Simulation summary

With DFT-r2SCAN, we obtain for the neutral point defect V<sub>Sn</sub> in Si<sub>4</sub>Ge<sub>3</sub>Sn in Pmm2, orthorhombic (32-atom supercell) a mean outward shift of the defect site's first shell of neighbours of -0.373 Å and a largest shift of a host atom of 0.632 Å.
With DFT-r2SCAN, we obtain for the neutral point defect V<sub>Ag</sub> (site 2 of 2) in LiAg<sub>3</sub>Br<sub>4</sub> (lithium silver bromide) in I-42m, tetragonal (32-atom supercell) a mean outward shift of the defect site's first shell of neighbours of -0.154 Å and a largest shift of a host atom of 0.214 Å.
Calculations on the neutral point defect V<sub>Sb</sub> in ErPtSb (erbium platinum antimonide) in F-43m, cubic (24-atom supercell) with DFT-PBEsol yield a mean outward shift of the defect site's first shell of neighbours of 0.136 Å and a largest shift of a host atom of 0.136 Å.
With DFT-r2SCAN, we obtain for a neutral Ir vacancy (next to 5 Al, 4 Cu, 2 Ir and 1 Mo) in MoIr4Cu3Al4 in C2 (36-atom cell) a mean outward shift of the defect site's first shell of neighbours of -0.017 Å and a largest shift of a host atom of 0.131 Å.
Calculations on the neutral point defect V<sub>N</sub> (site 7 of 8) in ScIn<sub>6</sub>GaN<sub>8</sub> (scandium indium gallium nitride) in Pm, monoclinic (32-atom supercell) with DFT-PBEsol yield a mean outward shift of the defect site's first shell of neighbours of -0.003 Å and a largest shift of a host atom of 0.248 Å.
With DFT-r2SCAN, we obtain for the neutral point defect Pd<sub>Sc</sub> in intermetallic ScPdZn<sub>4</sub> in F-43m, cubic (24-atom supercell) a mean outward shift of the defect site's first shell of neighbours of -0.016 Å and a largest shift of a host atom of 0.133 Å.
With r2SCAN+D3(BJ), we obtain for the neutral point defect V<sub>Br</sub> in Li<sub>2</sub>PdBr<sub>6</sub> (lithium palladium bromide) in P-31m, trigonal (27-atom supercell) a mean outward shift of the defect site's first shell of neighbours of 0.149 Å and a largest shift of a host atom of 0.195 Å.
Calculations on the neutral point defect Rh<sub>Ge</sub> (9-fold site) in ZrRh<sub>6</sub>Ge<sub>4</sub> (zirconium rhodium germanide) in P-6m2, hexagonal (33-atom supercell) with DFT-r2SCAN yield a mean outward shift of the defect site's first shell of neighbours of -0.001 Å and a largest shift of a host atom of 0.089 Å.
With DFT-r2SCAN, we obtain for a neutral In vacancy (site 5 of 5) in In5GaP4Sb2 in P3m1 (36-atom cell) a mean outward shift of the defect site's first shell of neighbours of -0.504 Å and a largest shift of a host atom of 0.625 Å.
Calculations on a neutral Ti-on-Sb antisite (next to 10 Ti) in Ti10PdSb5 in C2 (32-atom cell) with DFT-r2SCAN yield a mean outward shift of the defect site's first shell of neighbours of -0.083 Å and a largest shift of a host atom of 0.230 Å.
Calculations on a neutral O vacancy in LaScO3 in P-6m2 (45-atom cell) with DFT-r2SCAN yield a mean outward shift of the defect site's first shell of neighbours of 0.108 Å and a largest shift of a host atom of 0.170 Å.
Calculations on the neutral point defect V<sub>Si</sub> (site 3 of 6) in Si<sub>8</sub>C<sub>7</sub>Ge in Pmm2, orthorhombic (64-atom supercell) with DFT-r2SCAN yield a mean outward shift of the defect site's first shell of neighbours of 0.258 Å and a largest shift of a host atom of 0.286 Å.
Calculations on a neutral W vacancy (next to 3 S and 3 Te) in W2Mo2S5Te3 in P3m1 (48-atom cell) with r2SCAN+rVV10 yield a mean outward shift of the defect site's first shell of neighbours of -0.006 Å and a largest shift of a host atom of 0.411 Å.
Calculations on the neutral point defect W<sub>Pt</sub> in intermetallic WCoPt in Imm2, orthorhombic (27-atom supercell) with DFT-r2SCAN yield a mean outward shift of the defect site's first shell of neighbours of -0.021 Å and a largest shift of a host atom of 0.165 Å.
With DFT-r2SCAN, we obtain for a neutral Ca vacancy in CaB2S4 in Cc (42-atom cell) a mean outward shift of the defect site's first shell of neighbours of 0.057 Å and a largest shift of a host atom of 0.721 Å.
With DFT-r2SCAN, we obtain for the neutral point defect Ca<sub>Sr</sub> (14-fold site) in intermetallic Sr<sub>4</sub>CaAl<sub>9</sub> in R-3m, rhombohedral (28-atom supercell) a mean outward shift of the defect site's first shell of neighbours of -0.037 Å and a largest shift of a host atom of 0.138 Å.
Calculations on the neutral point defect V<sub>Pt</sub> in intermetallic Pt<sub>2</sub>AgGa<sub>2</sub> in P4/mbm, tetragonal (30-atom supercell) with DFT-r2SCAN yield a mean outward shift of the defect site's first shell of neighbours of -0.084 Å and a largest shift of a host atom of 0.192 Å.
Calculations on the neutral point defect V<sub>Ag</sub> (site 2 of 2) in Ag<sub>4</sub>GeSb<sub>3</sub>Te<sub>8</sub> in R-3m, rhombohedral (32-atom supercell) with DFT-r2SCAN yield a mean outward shift of the defect site's first shell of neighbours of 0.018 Å and a largest shift of a host atom of 0.199 Å.
Calculations on the neutral point defect V<sub>Si</sub> (site 1 of 3) in Zr<sub>2</sub>RhPt<sub>3</sub>Si<sub>4</sub> (zirconium rhodium platinum silicide) in P-4m2, tetragonal (40-atom supercell) with DFT-r2SCAN yield a mean outward shift of the defect site's first shell of neighbours of -0.017 Å and a largest shift of a host atom of 0.064 Å.
With DFT-r2SCAN, we obtain for a neutral In vacancy (next to 4 P) in In3GaP2Sb2 in R3m (32-atom cell) a mean outward shift of the defect site's first shell of neighbours of -0.107 Å and a largest shift of a host atom of 0.247 Å.
Calculations on a neutral vanadium-on-Ir antisite in intermetallic V<sub>6</sub>IrAl in Pm-3, cubic (32-atom supercell) with DFT-r2SCAN yield a mean outward shift of the defect site's first shell of neighbours of -0.009 Å and a largest shift of a host atom of 0.017 Å.
Calculations on a neutral O vacancy in alpha-cristobalite GeO2 in P41212 (24-atom cell) with DFT-r2SCAN yield a mean outward shift of the defect site's first shell of neighbours of -0.283 Å and a largest shift of a host atom of 0.379 Å.
With DFT-r2SCAN, we obtain for a neutral C vacancy in SnSi10C in Pm (48-atom cell) a mean outward shift of the defect site's first shell of neighbours of -0.077 Å and a largest shift of a host atom of 1.566 Å.
With DFT-PBEsol, we obtain for a neutral Ti vacancy (next to 7 Co and 7 Ti) in Ti4Co3 in R-3 (28-atom cell) a mean outward shift of the defect site's first shell of neighbours of -0.188 Å and a largest shift of a host atom of 2.415 Å.